DFT results

HSE06 hybrid DFT predicts that ScAl3B2N6 (P1) has a theoretical band gap of 4.02 eV. DFT (PBEsol) gives a two-dimensional crystal of ZnCd2Cl6 a theoretical band gap of 3.90 eV. MACE-MPA-0 (machine-learned potential) predicts that GaBP2 (No. 115) (lattice fixed to that of InBP2) has an elastic constant C44 of 42.44 GPa, a Poisson's ratio (Hill average) of 0.203, a longitudinal speed of sound in a polycrystal of 5.396 km/s, a transverse speed of sound in a polycrystal of 3.295 km/s and an elastic Debye temperature of 413.4 K. DFT (PBE) predicts that PbZnPAs (No. 160) has a density of 5.995 g/cm³, a mean distance to the nearest neighbour of 2.514 Å, a lattice constant a of 4.212 Å, a lattice constant c of 20.47 Å and a mean distance from the Pb site to its 4 nearest neighbours of 2.706 Å. DFT-LDA gives SnNiIn2 (No. 225) (remark: without LO-TO splitting) a top optical phonon of 131 cm-1. SevenNet-0 (machine-learned potential) predicts that Hg4SSe2Te (No. 156) has an energy of formation of -0.17 eV/atom. PW91+U gives FeLaO3 (No. 156) (lattice fixed to that of LaScO3) a net moment of 1.00 μB/atom. Experimentally, unstrained FeLaO3 (orthorhombic perovskite, Pnma) has a saturation moment per atom of 0.0088 μB (single crystal, in a saturating field, weak ferromagnetic moment of canted antiferromagnet, bulk). WC predicts that AlInCo4Ru2 (No. 166) (lattice fixed to that of Fe2Co4InAl) has a density of states within about 0.2 eV of the Fermi level of 0.807 states/eV per atom, a spin polarisation near the Fermi level of -31.48 % and a largest spin moment on one atom of 1.470 μB. GFN1-xTB (tight binding) predicts that Ge (No. 63) has a lowest optical phonon at the zone centre (negative if imaginary) of 25.00 cm⁻¹. DFT (PBE) predicts that AlBN2 (P3m1) (-1.2% biaxial strain in the (0001) plane) has a static permittivity of 10.2. HSEsol predicts that NbCuCs2Se4 (No. 70) has a theoretical band gap of 2.53 eV. DFT (PBEsol) predicts that 4H-SiC (initially P63mc, polymorph 1) (remark: doubtful: it includes the strain energy of another functional's geometry) has an energy relative to the R3m structure of -0.42 meV/atom.